formula	symmetry	case	method	shortest Br-Pt interatomic distance [Å]	shortest Br-Al interatomic distance [Å]	off-center displacement of Br from the vacancy at the nearest ideal Al site [Å]
cubic platinum dialuminide (PtAl<sub>2</sub>)	Fm-3m	Br bound to the Al vacancy, Br with 4 Pt and 6 Al neighbors	r2SCAN meta-GGA	2.69	3.05	0.00